DFT results

A C atom (bonded to O and Co; one of 6 alike) of intact adsorbed dicobalt hexacarbonyl tert-butylacetylene on hydroxylated m-HfO2(-111) with terminal and bridging OH coverages of 2.3 and 2.3 nm⁻² (coverage 0.76 per nm²) was studied in r²SCAN on r²SCAN+rVV10 geometries (remark: less sure, as electrons probably drifted into a level that the hole pulls down), where its Bader charge of C with the core hole (hole charge included) equals 0.45 e and its increase in the adsorbate's Bader electron population with the core hole (an overestimate of the charge transfer) equals 0.12.
A C atom (in C2H5; bonded to 2 H and C, and to Si of the surface) of reacted AlEt3 (split into C4H10AlCl (with Cl from the slab, with no bond to the surface) and C2H5 (on Si)) on Cl/Si0.5Ge0.5(100)-(2×1) with two Cl per dimer, one on each atom (coverage 0.82 per nm²) was studied in r²SCAN on r²SCAN+rVV10 geometries (remark: one random arrangement of the alloy; other products may be lower), where its ground-state partial charge on C from Bader analysis equals -0.71 e, its Bader charge of C with the core hole (hole charge included) equals -1.43 e and its increase in the adsorbate's Bader electron population with the core hole (an overestimate of the charge transfer) equals 0.31.